Simulation summary

We ran rVV10 on NbWSSe₃ (P3m1) (-0.8% (0001) biaxial strain) and found that its density of states within about 0.2 eV of the Fermi level is 0.556 states/eV per atom, its energy relative to the unstrained cell is 1.816 meV/atom and its mean in-plane stress, positive in tension is -1.647 GPa.
We ran r2SCAN on Hf2Si (I4/mcm) (-2% uniaxial strain along [110]) and found that its density of states within about 0.2 eV of the Fermi level is 0.366 states/eV per atom, its energy relative to the unstrained cell is 5.866 meV/atom and its uniaxial stress, positive in tension is -5.052 GPa.
When Ir₂CuAl (P4/mmm) is calculated with HSEsol, the density of states within about 0.2 eV of the Fermi level is 0.684 states/eV per atom and the mean Fermi velocity is 4.074 10⁵ m/s.
When TaNb₂ (Cmmm) is calculated with r2SCAN+D3(BJ), the density of states within about 0.2 eV of the Fermi level is 1.374 states/eV per atom.
We ran rMS-RPBEl on MgAgPtZn (F4̄3m) and found that its density of states within about 0.2 eV of the Fermi level is 0.310 states/eV per atom and its mean Fermi velocity is 10.69 10⁵ m/s.
When Cd₃IrAu₂ (P4/mmm) is calculated with LDA, the density of states within about 0.2 eV of the Fermi level is 0.418 states/eV per atom.
When TaZr2TiN4 (Cmmm) is calculated with HSE06, the density of states within about 0.2 eV of the Fermi level is 0.379 states/eV per atom.
We ran MS1 on Mg2Cu (P63/mmc) and found that its density of states within about 0.2 eV of the Fermi level is 0.297 states/eV per atom.
When Hf₃Mo₂Pd (P4/mmm) is calculated with HSE06, the density of states within about 0.2 eV of the Fermi level is 0.740 states/eV per atom.
We ran r2SCAN-L on PdNiO₂ (R3̄m) (+1% (0001) biaxial strain) and found that its density of states within about 0.2 eV of the Fermi level is 0.625 states/eV per atom, its mean Fermi velocity is 2.939 10⁵ m/s, its energy relative to the unstrained cell is 1.664 meV/atom and its mean in-plane stress, positive in tension is 2.886 GPa.
We ran WC on Mo₅Ir (Cmmm) and found that its density of states within about 0.2 eV of the Fermi level is 1.156 states/eV per atom.
When TiCoAl (I4mm) is calculated with LDA, the density of states within about 0.2 eV of the Fermi level is 0.885 states/eV per atom, the mean Fermi velocity is 2.391 10⁵ m/s, the shear modulus (Hill average) is 77.87 GPa, the Young's modulus (Hill average) is 201.9 GPa, the elastic constant C11 is 273.0 GPa and the elastic constant C12 is 98.07 GPa.
When InGa₂AsSb₂ (P3m1) is calculated with vdW-DF-cx, the density of states within about 0.2 eV of the Fermi level is 0.082 states/eV per atom.
We ran WC on MnAl (P4/mmm) (at 15 GPa) (remark: doubtful: the cells may differ in a second way, such as a distortion that only some of them made, so their differences needn't come from the stated change) and found that its density of states within about 0.2 eV of the Fermi level is 1.032 states/eV per atom and its mean Fermi velocity is 2.817 10⁵ m/s.
We ran r2SCAN+rVV10 on TiRu₂Ni (P4/mmm) and found that its density of states within about 0.2 eV of the Fermi level is 0.916 states/eV per atom and its mean Fermi velocity is 4.177 10⁵ m/s.
We ran HSE06 on TiTaV2Ge2 (P4mm) and found that its density of states within about 0.2 eV of the Fermi level is 0.274 states/eV per atom.